DFT results

freestanding ZrO2 membrane with (011) faces and 12 cation layers, derived from the polar oIII polymorph (Pca2_1), uncapped clean surfaces, c-axis polar by r2SCAN+rVV10 (remark: not checked against measurements; it may have no barrier to the lower form; only metastable) -> mean bond length of O bound to 2 cations (at the polarization's positive face) 2.02 Å, mean Bader charge of O bound to 2 cations (at the polarization's positive face) -1.31 e, mean bond length of O bound to 3 cations (at the polarization's positive face) 2.14 Å, mean Bader charge of O bound to 3 cations (at the polarization's positive face) -1.32 e